Compound & Case & Method & Remark & Result \\
\hline
1L-SnS/Mo(111) interface & - & r2SCAN+rVV10 & the sheet didn't stay whole & W$_{ad}$ (unrelaxed) 3.598 J/m2; interfacial separation d$_{int}$ 1.442 Å; WF of the contact 4.089 eV; shift of the vacuum level caused by the 2D overlayer -0.199 eV \\
InSe(0001) [P$\bar{6}$m2] covered by ScB$_{2}$(0001) & - & r2SCAN+rVV10 & this method failed a lab check: work of separation & W$_{sep}$ 2.04 J/m2 \\
Ba$_{2}$OTe(001) covered by ScSe(100) & - & r2SCAN+rVV10 & - & shortest interatomic distance across the interface 3.23 Å; interface dipole potential 0.80 eV \\
In(101) on TaC(001) (rock salt structure) & - & r2SCAN+rVV10 & - & W$_{sep}$ 1.20 J/m2; min(W$_{sep}$, 2γ_metal) 1.03 J/m2; contact angle (CA) 0 °; equilibrium interface separation d$_{eq}$ 2.73 Å \\
CaAg(001) covered by Sr$_{2}$Ru$_{3}$O$_{10}$(10$\bar{1}$) & - & r2SCAN+rVV10 & - & W$_{sep}$ 3.35 J/m2; shortest interatomic distance across the interface 2.09 Å; contact potential difference Φ(film) − Φ(substrate) 2.42 eV \\
Hf$_{5}$Si$_{3}$–Si(111) interface, with interfacial Ba & - & r2SCAN with HSE06 band edges & this method failed its lab check & Schottky barrier Φ$_{n}$ 0.57 eV; Schottky barrier Φ$_{p}$ 0.55 eV \\
CaF$_{2}$(110) covered by MnPd(110) & - & r2SCAN+rVV10 & - & shortest interatomic distance across the interface 2.19 Å; interface dipole potential 2.05 eV \\
ThN(100) covered by VN(100) & - & r2SCAN+rVV10 & - & W$_{sep}$ 1.92 J/m2; shortest interatomic distance across the interface 2.51 Å; contact potential difference Φ(film) − Φ(substrate) 1.42 eV \\
Sn in place of Si at the interface of NiSi(212) on Si(001) & 1.69×10¹⁴ per cm² & r²SCAN & an idealized interface; this method failed its lab check & electron barrier change due to interface doping, Φ$_{Bn}$(doped) − Φ$_{Bn}$(clean) -0.05 eV \\
amorphous ZrO$_{2}$–crystalline Ta$_{3}$VN$_{4}$ interface, with 4.5 interfacial O atoms per nm² & - & r2SCAN with HSE06 band edges & a learned potential made the glass; doubtful & Schottky barrier Φ$_{p}$ 3.521 eV \\
film of Ca$_{2}$Ta$_{2}$O$_{7}$(100) on c-BN(110) & - & r2SCAN+rVV10 with HSE06 band edges & - & VBM of the film relative to the substrate 1.45 eV; CBM of the film relative to the substrate -0.63 eV \\
In(001) covered by Ru$_{4}$Si$_{3}$(001) & - & r2SCAN+rVV10 & - & W$_{sep}$ 2.38 J/m2; shortest interatomic distance across the interface 2.70 Å; contact potential difference Φ(film) − Φ(substrate) 0.50 eV \\
P63/mmc Sr(10-11) on Pnnm FeSe2(101) & - & r2SCAN+rVV10 & this method failed a lab check: work of separation & W$_{sep}$ 3.62 J/m2 \\
amorphous HfSiO$_{4}$–crystalline CuNb interface, with 4.5 interfacial O atoms per nm² & - & r²SCAN & a learned potential made the glass & work function of the metal surface exposed by separating the interface 4.730 eV; W$_{sep}$ (unrelaxed) 2.191 J/m2 \\
PdS2 on HfS2 & - & r2SCAN+rVV10 & - & binding energy between the layers 14.38 meV/Å^2; interface spacing 3.237 Å; interface dipole energy -0.076 eV \\
Fddd TiSi2(010) on R-3m LiPb(10-11) & - & r2SCAN+rVV10 & - & W$_{sep}$ 1.40 J/m2; shortest interatomic distance across the interface 2.74 Å; contact potential difference Φ(film) − Φ(substrate) 0.56 eV \\